First-principles data

the reactant complex of the gas-phase protolysis Ni(acac)2 + N2H4 → Ni(NH2NH)(acac) + Hacac, triplet; Hacac: acetylacetone (enol), acac: acetylacetonate
functional: PBE0-D3(BJ)//ωB97X-D3(BJ)
remark: not checked against measurements; a ground state's spin is unsure
ΔH_298 with respect to the isolated reactants: -81.0 kJ/mol

gas-phase encounter complex of HfCl4 and Si(NH2)4 leading to Hf(NH2)Cl3 and SiCl(NH2)3, singlet; second reactant: a molecular model of an amino group; surface modeled: silicon nitride
functional: ωB97M-V//ωB97X-D3(BJ)
remark: not checked against measurements
ΔH_298 with respect to the isolated reactants: -161.9 kJ/mol

the reactant complex of the gas-phase reaction HfI4 + HOSiH2OSiH2OH → Hf(OSiH2OSiH2OH)I3 + HI, singlet; second reactant: a molecular model of a pair of neighbouring silanols; surface modeled: silica
functional: ωB97M-V//ωB97X-D3(BJ)
remark: not checked against measurements
ΔH_298 with respect to the isolated reactants: -120.9 kJ/mol

TaF5·(CH3)2NNH2 adduct preceding gas-phase protolysis to Ta(CH3N(CH3)NH)F4 and HF, spin-zero state
functional: ωB97M-V//ωB97X-D3(BJ)
remark: not checked against measurements
ΔH_298 with respect to the isolated reactants: -143.6 kJ/mol

product complex for the gas-phase ligand-exchange reaction WO2Cl2 + Al(CH3)3 → WO2(CH3)Cl + Al(CH3)2Cl, spin-zero state
functional: r²SCAN-D4//ωB97X-D3(BJ)
remark: not checked against measurements
ΔH_298 with respect to the isolated reactants: -159.5 kJ/mol

reactant complex of the gas-phase reaction Ru(tmm)(CO)2 + Si(OH)(NH2)3 → RuH(OSi(NH2)3)(tmm)(CO)2, singlet; second reactant: a molecular model of a silanol on nitride; surface modeled: silicon nitride; tmm: trimethylenemethane
functional: r²SCAN-D4//ωB97X-D3(BJ)
remark: not checked against measurements
ΔH_298 with respect to the isolated reactants: -131.3 kJ/mol

the reactant complex of the gas-phase reaction SiCl(CH3)3 + Si(O)(OSiH3)3 → SiCl(CH2)(CH3)2 + Si(OH)(OSiH3)3, doublet; second reactant: a molecular model of a non-bridging oxygen, which is an Si-O radical; surface modeled: silica
functional: ωB97M-V//ωB97X-D3(BJ)
remark: not checked against measurements
ΔH_298 with respect to the isolated reactants: -29.0 kJ/mol

an intermediate of the gas-phase ligand exchange AlF3 + AlH3 → AlHF2 + AlH2F, singlet, with both the old and the new bonds
functional: r²SCAN-D4//ωB97X-D3(BJ)
remark: not checked against measurements
ΔH_298 with respect to the isolated reactants: -171.4 kJ/mol

the reactant complex of the gas-phase reaction Si(CH3)2(N(CH3)2)2 + SiH3OH → Si(CH3)2(OSiH3)(N(CH3)2) + HN(CH3)2, singlet; second reactant: a molecular model of a lone silanol, in its smallest model; surface modeled: silica
functional: PW6B95-D3(BJ)//ωB97X-D3(BJ)
remark: not checked against measurements
ΔH_298 with respect to the isolated reactants: -32.9 kJ/mol

gas-phase encounter complex of CH3CH2OH and Si(NH2)(OSiH3)3 leading to NH3 and Si(OSiH3)3(OCH2CH3), singlet; second reactant: a molecular model of an amino group on oxide; surface modeled: silicon oxynitride
functional: r²SCAN-D4//ωB97X-D3(BJ)
remark: not checked against measurements
ΔH_298 with respect to the isolated reactants: -32.5 kJ/mol

product complex for the gas-phase ligand-exchange reaction MoF6 + Al(CH3)2Cl → MoClF5 + Al(CH3)2F, spin-zero state
functional: PW6B95-D3(BJ)//ωB97X-D3(BJ)
remark: not checked against measurements
ΔH_298 with respect to the isolated reactants: -65.1 kJ/mol

oxidative-addition intermediate for Co(CO)2(NO)(g) + Si2H6(g) → Co(SiH3)2(CO)2(NO)(g), singlet, both breaking and forming bonds present
functional: ωB97M-V//ωB97X-D3(BJ)
remark: not checked against measurements; spin-contaminated
ΔH_298 with respect to the isolated reactants: -48.5 kJ/mol